Calculated properties

Within r2SCAN on r2SCAN+rVV10 geometries, the reaction Si-O + NH3 → Si-NH2 + H-O of one molecule with one Si-O bond in standard-density a-SiO2 network prepared by the bond-switch technique (at one 1.61 Å bond picked as typical, with the attacked Si bonded to 4 O, and the leaving O to 2 Si at an angle of 146° to the bond) (remark: the same calculation in r2SCAN+rVV10 missed its lab check on reaction energies; the glass is a bond-switching model; other bonds change too) is found to have a reaction energy (from the free gas and the empty glass, negative if favourable) of 1.20 eV. the elementary step chain-C6* → CCCCC* + C* on NbSi2(10-12) (Si termination) (chain-C6: a chain of bare carbon atoms) was studied in r2SCAN+rVV10//rev-vdW-DF2 (remark: not checked against measurements), where its reaction energy (each species adsorbed separately) equals 0.71 eV. Within rev-vdW-DF2//r2SCAN+rVV10, the reaction RuO4 → RuO4* (between the inhibitors) at a full inhibitor layer of butylphosphonic acid (bound by BuPO3H2 → PC4H10O3* + ½ H2; 5.7 per nm²), less one molecule per cell, on clean ruthenium (0001) surface (1.57 nm² cell) (remark: not checked against measurements; its electronic state is in doubt; other bonds change too; the reference layer relaxed to a lower form) is found to have a reaction energy (from the separated reactants to the adsorbed products) of -3.98 eV. Within optB88-vdW//r2SCAN+rVV10, the reaction Mo-[C3H7Si]* + MoCl5 → Mo-MoCl4* + [C3H7Si]Cl at a full inhibitor layer of trichloro(propyl)silane (bound by Si(nPr)Cl3 → SiC3H7* + 3 Cl*; 2.0 per nm²) on bare Mo(110) (1.54 nm² cell) (remark: not checked against measurements; other bonds change too) is found to have a reaction energy (from the separated reactants to the adsorbed products) of -1.66 eV and a reaction energy (from the separated reactants to the separated products) of 0.21 eV. The reaction Si-O + H2 → Si-H + H-O of one molecule with one Si-O bond in amorphous organosilicate dielectric (SiCOH) with a CH2 bridge fraction of 0.25 (model composition Si32C16O48H32) (at one 1.63 Å bond picked for a low transition state, with the attacked Si bonded to 3 O and 1 C, and the leaving O to 2 Si at an angle of 138° to the bond) was studied in r2SCAN+rVV10 (remark: this method missed its lab check on reaction energies; the glass is a bond-switching model), where its reaction energy (from the free gas and the empty glass, negative if favourable) equals 1.09 eV. Within rev-vdW-DF2//r2SCAN+rVV10, the reaction BuNH2 → C4H10N* + H* (by N-H scission, opening one of the surface's Si-N bonds; BuNH2 = butylamine) on amorphous Si3N4 surface with 4.3 NH2 nm⁻² and 4.3 NH nm⁻² (1.16 nm² cell) (remark: not checked against measurements; its edge-sharing tetrahedra may be unusually reactive; one patch of a glass that a learned potential made; the slab has a lower form) is found to have a reaction energy (from the separated reactants to the adsorbed products) of -0.57 eV. Within optB88-vdW//rev-vdW-DF2, the elementary step SiH3Br* → SiH2Br* + H* on Si-terminated MoSi2(10-11) (hexagonal phase) (remark: not checked against measurements) is found to have a reaction energy (each species adsorbed separately) of -0.70 eV. AlH(CH3)2(ads) → AlH(CH3)(ads) + CH3(ads) on Al3Ti(110) with Al termination was studied in rev-vdW-DF2 (remark: this method puts whole depositions too far uphill), where its reaction energy (each species adsorbed separately) equals 0.04 eV. the elementary step CH3O* + * → HCHO* + H* on Co(0001) was studied in RPBE//rev-vdW-DF2 (remark: not checked against measurements), where its reaction energy (each species adsorbed separately) equals 0.56 eV. Within RPBE//rev-vdW-DF2, the elementary step CF3C(O)2CHC(CF3)O* + * → CF2C(O)CHC(CF3)(O)O* + F* on Cu(111) (remark: not checked against measurements) is found to have a reaction energy (each species adsorbed separately) of 0.94 eV. WF_ads + H_ads -> W_ads + HF_ads on t-WSi2(112) (Si-terminated) was studied in optB88-vdW//rev-vdW-DF2 (remark: this method puts whole depositions too far uphill), where its reaction energy (each species adsorbed separately) equals 2.63 eV. the reaction Co(tmeda)* → Co* + tmeda* on Si-terminated CoSi2(111) (tmeda: tetramethylethylenediamine) was studied in r2SCAN+rVV10//rev-vdW-DF2 (remark: this method puts whole depositions too far uphill), where its reaction energy (each species adsorbed separately) equals -0.07 eV. The etch step (*Si)2(*SiF)GeF + H(g) → (*Si)2GeHF + *SiF• (H• breaking the Ge-Si dimer bond, from the Ge side) on Si0.5Ge0.5(100)-(2×1), with one F on each dimer atom (at a site where one Ge atom starts bonded to F at 1.74, Si at 2.40, Si at 2.41, Si at 2.46 Å, 1.22 nm² cell) was studied in rev-vdW-DF2//r2SCAN+rVV10 (remark: not checked against measurements; one random arrangement of the alloy), where its reaction energy (from the separated reactants to the product) equals -1.48 eV. Within ωB97M-V//r2SCAN+rVV10 with a CCSD(T) cluster correction, the reaction BH3(g) + H* → BH2* + H2(g) (exchange with a surface group; the two bonds swap partners) at a surface Si atom that is rebonded to a step on hydrogen-passivated silicon (001) 2×1 surface having SB steps with rebonded edge atoms (4.73 nm² cell) (remark: not checked against measurements; other bonds change too) is found to have a reaction energy (from the separated reactants to the separated products) of -0.54 eV, a reaction energy (from the separated reactants to the adsorbed products, before desorption) of -0.59 eV and a desorption energy of the gaseous product of 0.06 eV. Within optB88-vdW//rev-vdW-DF2, the splitting of surface-bound HfNBr2 into surface-bound HfBr2 and one nitrogen adatom on the hafnium/nitrogen-terminated (100) face of HfN (remark: this method puts whole depositions too far uphill; the program warned about an electronic state) is found to have a reaction energy (each species adsorbed separately) of 2.36 eV. The reaction C2H5O* → C2H5* + O* at a full inhibitor layer of ethanol (bound by EtOH → C2H5O* + ½ H2; 6.7 per nm²) on clean tungsten (110) surface (1.48 nm² cell) was studied in rev-vdW-DF2//r2SCAN+rVV10 (remark: r2SCAN+rVV10 missed its lab check on layers' densities and losses; the products may lie far above their lowest places), where its reaction energy (to the adsorbed products) equals -1.13 eV. Within RPBE//rev-vdW-DF2, RhCl3* + Al* -> RhCl2* + AlCl* on Rh (111) (remark: this method puts whole depositions too far uphill) is found to have a reaction energy (each species adsorbed separately) of -1.29 eV. The reaction Cl* + H* → HCl(g) (recombinative desorption) at the two atoms of one dimer (Si-Cl and Si-H) on otherwise pristine Si(001)-2×1 surface except for one Sb atom located just underneath the site (2.36 nm² cell) was studied in HSE06-D3(BJ)//r2SCAN+rVV10 (remark: not checked against measurements; its electronic state is in doubt), where its reaction energy (to the separated products) equals 2.92 eV. Within rev-vdW-DF2, HI_ads → H_ads + I_ads on θ-CuAl2(001), Al-terminated (remark: not checked against measurements) is found to have a reaction energy (each species adsorbed separately) of -1.47 eV. Within rev-vdW-DF2, the reaction Ni(CH3CH(CH3)NC(CH2)NCH(CH3)CH3)(iPr-amd)* → Ni(iPr-amd)* + CH3CH(CH3)NC(CH2)NCH(CH3)CH3* on Ni/Si-terminated NiSi(111) (iPr-amd: N,N'-diisopropylacetamidinate) (remark: this method puts whole depositions too far uphill) is found to have a reaction energy (each species adsorbed separately) of -1.38 eV. The etch step HBr(g) → Br (on 3 Ir) + H (on 1 Ir) (HBr breaking its H-Br bond) on clean (111) surface of iridium (1.02 nm² cell) was studied in RPBE//r2SCAN+rVV10 (remark: not checked against measurements), where its reaction energy (from the separated reactants to the product) equals -0.87 eV. The reaction C4H10O3P* + H* → BuPO3H2 at a full inhibitor layer of butylphosphonic acid (bound by BuPO3H2 + OH* → PC4H10O3* + H2O; 5.4 per nm²) on amorphous Al2O3 film surface with an areal OH density of 7.2/nm² (1.11 nm² cell) was studied in HSE06-D3(BJ)//r2SCAN+rVV10 (remark: r2SCAN+rVV10 missed its lab check on layers' densities and losses; one patch of a glass that a learned potential made; other bonds change too; the slab has a lower form), where its reaction energy (to the separated products) equals 1.03 eV. Within r2SCAN+rVV10, the reaction Ti-O + HF → Ti-F + H-O of one molecule with one Ti-O bond in a-TiO2 (at one 1.95 Å bond picked as typical, with the attacked Ti bonded to 6 O, and the leaving O to 3 Ti at angles of 107° and 135° to the bond) (remark: this method missed its lab check on reaction energies; a learned potential made the glass; other bonds change too; the search is unsure in glasses with a metal; the molecule splits at another bond first; the attacked bond doesn't fully break) is found to have a reaction energy (from the free gas and the empty glass, negative if favourable) of 0.01 eV. The reaction O-H* + HfCl4 → O-HfCl3* + HCl at a full inhibitor layer of trimethoxy(propyl)silane (bound by Si(nPr)(OMe)3 + H* → SiC5H13O2* + CH4O; 1.8 per nm²) on TiN(111) surface with a full O monolayer at bulk-continuation N sites, one in three O present as O-H (1.62 nm² cell) was studied in optB88-vdW//r2SCAN+rVV10 (remark: not checked against measurements; other bonds change too; the separated products may be too high), where its reaction energy (from the separated reactants to the separated products) equals -0.64 eV. cyclo[CH(SiCl2)CHCHCHCH]* → Cp* + SiCl2* on Ni-terminated δ-Ni2Si(100) (* = adsorbed, axes b < a < c) was studied in rev-vdW-DF2 (remark: not checked against measurements), where its reaction energy (each species adsorbed separately) equals 0.27 eV. Within optB88-vdW//rev-vdW-DF2, the MoO(NH2)Cl3(ad) → MoO(HCl)(NH)Cl2(ad) step on the Mo/N termination of β-Mo2N(001) (remark: this method puts whole depositions too far uphill) is found to have a reaction energy (each species adsorbed separately) of 1.40 eV. Within rev-vdW-DF2, the bond-breaking step that turns adsorbed C2H6 into adsorbed C2H5 plus hydrogen adatom on Al/Rh-terminated RhAl(110) (remark: not checked against measurements) is found to have a reaction energy (each species adsorbed separately) of 0.31 eV. The reaction Ru(EtCp)(NC4H4) → Ru(EtCp)* + NC4H4* (Ru(EtCp)(NC4H4) = (ethylcyclopentadienyl)(pyrrolyl)ruthenium) on bare C54-TiSi2(001) (1.57 nm² cell) was studied in RPBE//r2SCAN+rVV10 (remark: not checked against measurements; the slab has a lower form), where its reaction energy (from the separated reactants to the adsorbed products) equals -1.96 eV. The reaction Cl* + H* → HCl(g) (recombinative desorption) at neighbouring atoms of two dimers in one row (Si-Cl and Si-H) on otherwise H-terminated Si0.75Ge0.25(001)-(2×1), coherently strained to Si (−1.0% strain) (2.36 nm² cell) was studied in ωB97M-V//r2SCAN+rVV10 (remark: not checked against measurements; one random arrangement of the alloy), where its reaction energy (to the separated products) equals 3.56 eV. The reaction H2S(g) → SH* + H* (dissociative adsorption) at the two atoms of one dimer (bare As and bare As) on clean β2(2×4)-reconstructed GaAs(001) (the dimer is a top one, 2.55 nm² cell) was studied in rev-vdW-DF2//r2SCAN+rVV10 (remark: not checked against measurements), where its reaction energy (from the separated reactants to the product) equals 0.31 eV. loss of one F atom from adsorbed SiF3I to the surface, forming SiF2I* and F*, on Si-terminated Mo3Si(110) was studied in rev-vdW-DF2 (remark: not checked against measurements), where its reaction energy (each species adsorbed separately) equals -0.96 eV. The reaction [C5H7O2]* + MoCl5 → Cl* + [C5H7O2]MoCl4* at a full inhibitor layer of acetylacetone (enol) (bound by Hacac + OH* → C5H7O2* + H2O; 2.8 per nm²), less one molecule per cell, on Cu2O(100) with a bridging OH density of 5.6 nm⁻², as a model of the native oxide on Cu (1.43 nm² cell) was studied in optB88-vdW//r2SCAN+rVV10 (remark: not checked against measurements; its electronic state is in doubt; other bonds change too), where its reaction energy (from the separated reactants to the adsorbed products) equals -1.20 eV.